| Compound | Space group | System | Functional | Remark | Result |
|---|---|---|---|---|---|
| Si(001)-(2×1), otherwise clean, 1 subsurface C atom under the site | - | reaction SiH2Cl* → SiH2* + Cl* (decomposition of an adsorbed fragment; the group's Cl moves to a surface Si atom that is two bonds from its site, and its Si atom bonds to a surface Si atom that is two bonds from its site) at the two atoms of one dimer (Si-SiH2Cl and Si-Cl), 2.36 nm² supercell | RPBE//r²SCAN+rVV10 | not checked against measurements; a state with two lone dangling bonds may have a lower, spin-polarized form; other bonds change too | reaction energy 0.21 eV |
| Sr10Al4Si6O | No. 71 | crystal structure from r²SCAN, cell edges a, b, c in order of increasing length | r²SCAN | - | (ρ₀λ)_a, constant mean free path 40.1 ×10⁻¹⁶ Ω m²; ρ₀λ product along b (constant mean free path approximation) 1550 ×10⁻¹⁶ Ω m²; ρ₀λ product along c (constant mean free path approximation) 1170 ×10⁻¹⁶ Ω m²; resistivity × mean free path (constant MFP, based on direction-averaged conductivity) 113 ×10⁻¹⁶ Ω m² |
| gaseous CCl2 | - | name: dichloromethylene | binary-encounter-Bethe (BEB) theory on Hartree-Fock orbitals with an ωB97M-V threshold | not checked against measurements | kiz (Maxwellian, Te = 2 eV) 1.6e-16 m³/s; kiz (Maxwellian, Te = 3 eV) 1.4e-15 m³/s; kiz (Maxwellian, Te = 5 eV) 9.5e-15 m³/s; kiz (Maxwellian, Te = 10 eV) 5.2e-14 m³/s |
| low-density a-InGaZnO4 model with ρ = 5.53 g·cm⁻³ | - | In atom (bonded to 6 O; 2.90 Å from the defect) at an O vacancy holding two H (charge +2; as one H on metal and a hydroxyl; the missing O was bonded to 2 In, 1 Ga and 1 Zn; nearest metals Ga at 1.7 Å, Zn at 2.0 Å, In at 2.6 Å, In at 2.9 Å and Ga at 3.1 Å) | HSE06 on r²SCAN geometries | such values missed their lab check, which had only other elements; a learned potential made the glass | QCC C_Q for In-115 -209 MHz |
| Ti(CH3)F3* → TiF3* + CH3* on Al-terminated Al3Ti(110) | - | - | r²SCAN+rVV10//rev-vdW-DF2 | this method puts whole depositions too far uphill; may include the slab's own magnetism | reaction energy E_rxn, non-interacting separate adsorbates 0.63 eV |
| Y in place of Hf paired with a vacancy of O at the 180° domain wall on (010) in polar orthorhombic (Pca21) HfO2 | - | with the tetragonal pattern reversed and the polar layers in register, which is locally Pbca, charge +1, defect at (0, 0, 0) and (0.25, -0.25, 0.25) of the non-polar parent's cell, 3-fold O site, one defect per 53 Å² of wall, wall moving with oxygen crossing the cation plane | PBEsol on r²SCAN+rVV10 geometries | not checked against measurements; uncorrected for its images' field, which can attract the wall | energy barrier for the DW to step through the point defect, easy direction of motion 0.893 eV; Eb (wall step through the defect, harder direction) 0.988 eV; overall activation energy for the domain wall to cross the defect, easier direction 0.959 eV; highest overall energy barrier for domain-wall motion past the defect in the harder direction 0.988 eV |
| Si dangling bond (Si_2Ge≡Si•) near the interface between nitrided SiO2 and Si0.75Ge0.25(110) strained to the Si lattice | - | 0.6 Å into the Si0.75Ge0.25 from interface 1, total charge 0, reaction: Si• + H2 → Si-H + H | HISS | one path at one site in one model; the released atom ends up bonded, not free; an end point may not be fully relaxed; the path dips below its end; the same calculation in HSE06 missed its lab check | energy of reaction (final minus initial state) 0.38 eV |
| rutile-type TiO2–GeO2 superlattice with (001) interfaces | - | alternating layers 1 and 1 cation planes thick, mechanically free | GGA-PBEsol | not checked against measurements | energy with respect to 0.5 rutile TiO2 + 0.5 rutile GeO2 9.0 meV per formula unit |